{"compound": "2H-aluminum nitride", "system": "defect pair of a N vacancy and Ge at the Al position, total magnetic moment 1 μB for q = -1 and 0 μB for q = -2, metastable configuration at q = -1", "method": "HISS", "remark": "one charge is never the lowest (negative U)", "total mass-weighted distortion ΔQ (-1/-2) [amu^½ Å]": 3.21, "ΔR_max between charge states -1 and -2 [Å]": 0.30}
{"compound": "amorphous In-Ga-Zn oxide (In:Ga:Zn = 5:1:6)", "system": "O atom (bonded to 3 In and 1 Zn; 3.08 Å from the defect) at an O vacancy with one H 3.3 Å away (charge -1; as H on metal; the missing O was bonded to 2 In and 2 Zn; the metals nearest to the vacant site are In at 1.6 Å, Zn at 1.8 Å, Zn at 2.0 Å, Zn at 2.3 Å and Zn at 3.6 Å)", "method": "HSE06 on r²SCAN geometries", "remark": "such values missed their lab check; a learned potential made the glass; it may ionize in a larger cell; metals trap two of the electrons, and in HSE06 such forms are almost never as stable as charge +1", "¹⁷O NMR quadrupolar coupling parameter C_Q [MHz]": 1.99}
{"compound": "hafnium nitride", "space_group": "Fm-3m, cubic", "system": "interstitial Mg diffusion", "method": "optB86b-vdW on r²SCAN geometries", "remark": "not checked against measurements", "activation energy for migration in three dimensions [eV]": 1.77, "solution energy at the highest saddle point, relative to bulk Mg [eV]": 11.31}
{"compound": "amorphous SiO2 with 4.1 OH per nm²", "system": "O atom (in C12H28HfO4; bonded to C and Hf; O-C 1.41 Å, O-Hf 1.93 Å; one of 2 alike) of reacted Hf(OiPr)4 (split into C9H21HfO3 (on O) and C3H7O (on Si)), coverage 0.34 per nm²", "method": "r²SCAN ΔSCF on r²SCAN+rVV10 geometries", "remark": "its lab check passed, but had no case like this; one small patch, and a learned potential made the glass; the surface is metastable, as it has a lower form; other products may be lower", "O 1s core-level binding energy (CLBE, from the surface's pre-adsorption vacuum level, aligned to one measured peak) [eV]": 536.25, "E_B(O 1s) − E_B(substrate O 1s) [eV]": -1.96, "O 1s XPS shift due to initial-state effects, measured from the substrate's own peak [eV]": -1.38, "O 1s final-state shift vs. the substrate line [eV]": -0.58}